First-principles data

According to DFT-PBE, Nd2AgRbSe4 in Cmcm (remark: 4f moments left out) has a net moment of 0.00 μB/atom.
According to DFT-r2SCAN, NaMnF3 (sodium manganese trifluoride) in Pnma has a net moment of 0.00 μB/atom.
At the r²SCAN+rVV10 level, CdP8Te in P2 shows a net moment of 0.00 μB/atom.
According to r²SCAN+rVV10, VOF2·H2O in Imm2 has a net moment of 0.00 μB/atom.
At the DFT-r2SCAN level, Co2Ge3S3 in R-3 shows a net moment of 0.00 μB/atom.
At the DFT-PBE level, MgLu2GeO6 in P21/c shows a net moment of 0.00 μB/atom.
According to r²SCAN+rVV10, BaLiCl3 in Cmcm has a net moment of 0.00 μB/atom.
At the r²SCAN+rVV10 level, ZrBiKS4 in P-1 shows a net moment of 0.00 μB/atom.
According to DFT-r2SCAN, CaBi2Ta2O9 (calcium bismuth tantalate) in Fmm2 has a net moment of 0.00 μB/atom.
According to r²SCAN+rVV10, SrLaGaO4 (strontium lanthanum gallate) in I4mm has a net moment of 0.00 μB/atom.
At the DFT-r2SCAN level, Ir2B in Fm-3m shows a net moment of 0.00 μB/atom.
At the r²SCAN+U level, MgFe2Mo2O8Cl2 in C2/m shows a net moment of 0.00 μB/atom.
At the DFT-r2SCAN level, SnHgCs2F6 in Fm-3m shows a net moment of 0.00 μB/atom.
At the DFT-PBEsol level, Al2Be3Ni in Cmcm shows a net moment of 0.00 μB/atom.
According to DFT-r2SCAN, LiMnCl3 in R3c has a net moment of 0.00 μB/atom.
According to DFT-PBE, SnNaAs in P63mc has a net moment of 0.00 μB/atom.